DFT results

DFT-HSE06 predicts that the ZnSnO3 (010) surface [Pnc2] (3.9 Å film) has an electron affinity of 4.80 eV. r2SCAN+rVV10 predicts that a vanadium-for-chromium substitution (site 3 of 3) in MoCr7 [R-3m] (1 in 28) has an electronic density of states near the Fermi level (within about 0.4 eV) of 0.670 states/eV per atom.